Simulation summary

## PdBa4SeI2 [P2/m], neutral Se-on-Pd antisite, 32 atoms per supercell
SOGGA results
mean density of states in a window of roughly ±0.4 eV centred on EF: 0.680 states/eV per atom

## TaLaSrBaO6 [Cm]
WC results
calculated band gap: 3.60 eV

## ordered In0.5GaAl0.5O3 [R-3]
r²SCAN results
ΔEf: -2.23 eV/atom

## Hf5C4N [Immm], (010) surface, 9.2 Å film
GGA-PBEsol results
calculated band gap: 0.00 eV